KNa2PO2S2 in C2 / DFT-r2SCAN / mh at 18° to the (001) plane normal: 1.3 m₀ / hole effective mass along the b axis: 5.8 m₀ / effective mass of holes at 18° to the a-axis: 11 m₀
NaYb(CO3)F2 in Pnma / DFT-r2SCAN / hole eff. mass (a direction): 5.5 m₀
Rb2Li2SeS in P4mm / r2SCAN+rVV10 / ab-plane hole mass: 1.0 m₀ / hole mass parallel to the c-axis: 7.7 m₀
TaTe2Cl2 in C2/m / r2SCAN+rVV10 / hole mass mh at 4 degrees from [101]: 0.69 m₀ / hole mass mh at 9 degrees from [10−1]: 3.3 m₀ / hole effective mass along the b axis: 3.7 m₀
C13H15N5O2S in P-1 / r2SCAN+rVV10 / effective mass of holes at 24° to the a-axis: 6.4 m₀ / hole effective mass at 20° from the normal to the ac plane: 24 m₀ / mh at 14° to the (001) plane normal: 31 m₀
MgPu2O8 in C2/m / DFT-r2SCAN / hole effective mass along the b axis: 4.6 m₀ / effective mass of holes in the [101] direction: 10 m₀
TlAgZrCl6 in P-31c / r2SCAN+rVV10 / ab-plane hole mass: 2.0 m₀ / hole mass parallel to the c-axis: 2.5 m₀
HgZnTe2 in Pna2_1 / r2SCAN+rVV10 / hole eff. mass (a direction): 0.60 m₀ / hole effective mass along the b axis: 0.62 m₀ / hole mass parallel to the c-axis: 0.98 m₀
TlCrBr4 in C2/c / r2SCAN+U+rVV10 / effective mass of holes at 4° to the a-axis: 0.48 m₀ / mh at 4° to the (001) plane normal: 4.7 m₀ / hole effective mass along the b axis: 9.5 m₀
LiAsBr4 in C2/c / r2SCAN+rVV10 / hole effective mass along the b axis: 1.1 m₀ / mh* (13° from c): 1.2 m₀ / effective mass of holes at 13° to the bc-plane normal: 2.8 m₀
Fe2TiV3(PO4)6 in P1 / r2SCAN+U / mh* (11° from c): 3.3 m₀ / hole mass mh at 22 degrees from [10−1]: 6.5 m₀ / hole effective mass at 7° from the normal to the ac plane: 25 m₀
CaHAsO4·H2O in Pbcn / r2SCAN+rVV10 / hole effective mass along the b axis: 8.5 m₀ / hole eff. mass (a direction): 24 m₀ / hole mass parallel to the c-axis: 44 m₀